monoclinic SnPbZn2SeTe3 in Pm, no. 6
functional: PBEsol
bulk modulus K: 39 GPa

orthorhombic In2S in Cmcm, no. 63, (001) biaxial strain, ε_∥ = -4.5%, ε_⊥ = 0
functional: optB86b-vdW
calculated energy band gap: 0.00 eV

CaCu2SiAs in I4mm
functional: PET-OMat-S (machine-learned potential)
formation energy: -0.48 eV per atom

Ca2PdAl3 in R-3m
functional: PBEsol
mean atomic volume: 19.7 Å³ per atom

orthorhombic HfWTi2C4 in Pmmm, no. 47
functional: PET-OMat-S (machine-learned potential)
arithmetic mean of the Voigt and Reuss shear moduli: 180.2 GPa
modulus of elasticity (Hill average): 442.1 GPa
ν (Hill average): 0.227
aggregate compressional wave velocity V_P: 7.245 km s⁻¹
polycrystalline shear wave velocity: 4.306 km s⁻¹
Debye temperature derived from elastic moduli: 642.0 K

rhombohedral CrZnSn2O6 in R3, no. 146
functional: PBEsol
bulk modulus K: 140 GPa

Sb3AlNAs3 in Cm, on the lattice of In3AlNAs3
functional: HSE06
electronic density of states near the Fermi level (within about 0.2 eV): 0.263 states/eV per atom

WC-type NbN in P-6m2, no. 187
functional: r2SCAN
lattice constant a: 2.953 angstrom
c: 2.876 angstrom
ρ: 8.174 g/cc
average nearest-neighbour interatomic distance: 2.230 angstrom
minimum first-shell distance around Nb: 2.230 angstrom
maximum first-shell bond length around niobium: 2.230 angstrom
observed: a = 2.95 Å (WC type, Nb-rich limit of homogeneity range); NbN (cubic, Fm-3m): density 8.36 g/cm³ (theoretical (X-ray) density)